We ran r²SCAN on monoclinic Ca$_3$H$_2$CO$_4$ (No. 5) and found that its crystal density is 3.05 g/cm3, its E$_{compound}$ − E$_{competing}$ phases is 157 meV atom⁻¹ and its cohesive energy (E$_{coh}$) is 5.13 eV atom⁻¹.